First-principles data

| compound | space group | system | theory | remark | result |
|---|---|---|---|---|---|
| Co8Pt | I4/mmm | neutral H interstitial, 27-atom cell | HSE06 | doubtful: the cells may be in different spin or electronic states, so their differences needn't come from the stated change | average DOS within approximately ±0.4 eV of the Fermi level 0.280 states/eV per atom; near-E<sub>F</sub> spin polarization -43.30 %; net spin magnetic moment per cell 47.38 Bohr magnetons; largest atomic spin magnetic moment 2.137 Bohr magnetons |
| ordered MoSSe<sub>0.5</sub>Te<sub>0.5</sub> | Pm, no. 6 | free-standing 2D crystal, thickness of 4 layers | LDA | doubtful: the gap is so narrow that the bands may be crossed or inverted | calculated band gap 0.05 eV |
| tetragonal Pt<sub>3</sub>Al | P4/mbm, no. 127 | Co<sub>Al</sub> center, 1 of 8 replaced | PBEsol | doubtful | net spin magnetic moment per cell 3.35 Bohr magnetons |
| SrIrZn<sub>2</sub>(10-10) surface | P6<sub>3</sub>/mmc, no. 194 | 7.4 Å thick layer | r²SCAN+D3(BJ) | doubtful | average DOS within approximately ±0.2 eV of the Fermi level 0.346 states/eV per atom |
| In<sub>3</sub>Al<sub>3</sub>As<sub>4</sub>Sb<sub>2</sub> | Cm, no. 8 | V<sub>As</sub> (q = 0) center (site 4 of 4), 36-atom cell, chemical potentials of the pure elements | vdW-DF-cx | doubtful: it includes the strain energy of another functional's geometry | ΔE<sub>f</sub> 2.19 eV |
| VPt<sub>3</sub> | Pm-3m, no. 221 | Ag<sub>Pt</sub> center, 1 of 24 replaced | PBEsol | - | substitutional energy 1.14 eV |
| Pt<sub>5</sub>Sn | Cmmm, no. 65 | - | TM | - | average DOS within approximately ±0.2 eV of the Fermi level 0.876 states/eV per atom |
| CoNiCu<sub>2</sub> | P3m1, no. 156 | - | PBEsol | - | average DOS within approximately ±0.4 eV of the Fermi level 0.769 states/eV per atom; near-E<sub>F</sub> spin polarization -33.33 %; largest atomic spin magnetic moment 1.675 Bohr magnetons |